According to EV93, MgRb2CsBr5 (Immm, orthorhombic) (remark: doubtful) has a hole mass (harmonic mean over directions) of 2.640 m_e. At the HSE06 level, Mg2HgS2Se (Cm, monoclinic) shows a hole mass (harmonic mean over directions) of 0.381 m_e. At the HSE06 level, an ultrathin sheet of MnV2Br6 (C2/m, monoclinic) (1 layer thick) (remark: not the ground state; doubtful) shows a hole mass (harmonic mean over directions) of 5.979 m_e. According to AK13, Sn3Mg2O8 (C2/m, monoclinic) (remark: doubtful) has a hole mass (harmonic mean over directions) of 2.592 m_e. At the GFN1-xTB (tight binding) level, B3AlNAsP2 (Pm, monoclinic) shows a hole mass (harmonic mean over directions) of 0.252 m_e, a shear modulus (Hill average) of 91.00 GPa, a Young's modulus (Hill average) of 223.9 GPa, a highest zone-centre vibration of the computed cell of 765.2 cm⁻¹, an energy of mixing from B3AlNP3 and B3AlNAs3 in the Amm2 structure of 11.04 meV/atom and a Poisson's ratio (Hill average) of 0.230. At the LAK level, AgTl3Rb2O2S (Pmm2, orthorhombic) (remark: doubtful: the gap is so narrow that the bands may be inverted) shows a hole mass (harmonic mean over directions) of 0.438 m_e. At the r²SCAN+D3(BJ) level, an ultrathin sheet of Sn2ZrS4Se2 (C2/m, monoclinic) (2-layer slab) shows a hole mass (harmonic mean over directions) of 0.485 m_e. At the LDA level, NaAgAl2Se4 (I-4) shows a hole mass (harmonic mean over directions) of 1.311 m_e, a shear modulus (Hill average) of 10.92 GPa, a Young's modulus (Hill average) of 30.58 GPa, a highest zone-centre vibration of the computed cell of 379.7 cm⁻¹, a Poisson's ratio (Hill average) of 0.401 and a longitudinal speed of sound in a polycrystal of 3.929 km/s. According to PBEsol, ScK3H6 (C2/m, monoclinic) has a hole mass (harmonic mean over directions) of 1.755 m_e and a highest zone-centre vibration of the computed cell of 1378 cm⁻¹. At the r2SCAN level, Tl4NiPtBr8 (I4/mmm) (remark: doubtful) shows a hole mass (harmonic mean over directions) of 7.586 m_e. At the PBEsol level, Cs4Sn2Br3ClI4 (C2/m) shows a hole mass (harmonic mean over directions) of 0.164 m_e and an energy of mixing from Cs2SnCl2I2 and Cs2SnBr2I2 in the I4/mmm structure of 0.760 meV/atom. According to HSE06+D3, TeP2O6ClF (P3, trigonal) (remark: doubtful: two programs disagree under rev-vdW-DF2) has a hole mass (harmonic mean over directions) of 2.517 m_e. According to LDA, strontium hexafluorogermanate (SrGeF6) (R-3m, rhombohedral) has a hole mass (harmonic mean over directions) of 2.817 m_e. According to AM05, Sn2Zn2GeO8 (C2/m, monoclinic) (remark: doubtful) has a hole mass (harmonic mean over directions) of 3.711 m_e. At the PBEsol level, Ir4Sb3AsTe4 (P1) (remark: doubtful) shows a hole mass (harmonic mean over directions) of 0.288 m_e. According to PBEsol, BiGaO3 (P21/c) has a hole mass (harmonic mean over directions) of 1.828 m_e, a shear modulus (Hill average) of 30.88 GPa, a Young's modulus (Hill average) of 78.71 GPa, a Poisson's ratio (Hill average) of 0.275 and a longitudinal speed of sound in a polycrystal of 3.606 km/s. According to rVV10, an ultrathin sheet of PbCa2I6 (P-31m, trigonal) (1 layer thick) has a hole mass (harmonic mean over directions) of 1.395 m_e. According to SCAN, Ga2AlP2Sb (Cm) (remark: doubtful) has a hole mass (harmonic mean over directions) of 0.196 m_e. According to LDA, W2Nb2O11 (R-3m, rhombohedral) (remark: doubtful) has a hole mass (harmonic mean over directions) of 2.487 m_e. At the HSE06 level, LiNbO3-type ZnSnO3 (R3c) (remark: doubtful) shows a hole mass (harmonic mean over directions) of 2.407 m_e. According to PBEsol, Y2CuS2Te2O14 (P-1) (remark: doubtful) has a hole mass (harmonic mean over directions) of 4.062 m_e. At the r2SCAN level, Al4TeS3Se2 (Cm) shows a hole mass (harmonic mean over directions) of 0.659 m_e, a shear modulus (Hill average) of 19.18 GPa, a Young's modulus (Hill average) of 47.63 GPa, an energy of mixing from Al2S2Se and Al2Te2Se in the I41md structure of 8.832 meV/atom, a Poisson's ratio (Hill average) of 0.242 and a longitudinal speed of sound in a polycrystal of 4.308 km/s. According to r2SCAN, ordered In0.5Al0.25Ga0.25Se (Pm, monoclinic) has a hole mass (harmonic mean over directions) of 0.341 m_e. At the PBEsol level, ordered In0.2Ga0.4Al0.4P (Cm, monoclinic) shows a hole mass (harmonic mean over directions) of 0.285 m_e, a shear modulus (Hill average) of 44.92 GPa, a Young's modulus (Hill average) of 113.9 GPa, a Poisson's ratio (Hill average) of 0.267 and a Vickers hardness (empirical estimate) of 6.783 GPa. According to PBEsol, ZnMg4CdTe6 (Cm, monoclinic) has a hole mass (harmonic mean over directions) of 0.424 m_e and an energy of mixing from CdZn5Te6 and CdMg5Te6 in the Cm structure of 8.407 meV/atom. According to HSE06, potassium hexafluorohafnate (K2HfF6) (P-62m, hexagonal) (remark: doubtful) has a hole mass (harmonic mean over directions) of 6.252 m_e. At the HSE06 level, a sheet of In2Si2Te5S (remark: doubtful) shows a hole mass (harmonic mean over directions) of 0.243 m_e. At the r²SCAN+rVV10 level, ordered Sn0.5Ge1.5O3 (R3, rhombohedral) shows a hole mass (harmonic mean over directions) of 0.826 m_e, a median energy of the optical transitions of 7.713 eV and an energy of mixing from Sn2O3 and Ge2O3 in the R-3 structure of 65.39 meV/atom. According to rev-vdW-DF2, PtSnTiS4Se2 (Cm, monoclinic) has a hole mass (harmonic mean over directions) of 0.417 m_e and an energy of mixing from Sn2PtS4Se2 and Ti2PtS4Se2 in the Cm structure of 13.48 meV/atom. At the r2SCAN level, Cu4ICl3 (P-43m) shows a hole mass (harmonic mean over directions) of 0.850 m_e, a highest zone-centre vibration of the computed cell of 222.1 cm⁻¹ and an energy of mixing from CuI and CuCl in the F-43m structure of 16.35 meV/atom. At the r2SCAN level, GaY3Se6 (Cmc2_1, orthorhombic) (remark: doubtful) shows a hole mass (harmonic mean over directions) of 0.626 m_e. According to rVV10, an ultrathin sheet of ThSrBr6 (Pmma, orthorhombic) (1 layer thick) has a hole mass (harmonic mean over directions) of 0.949 m_e.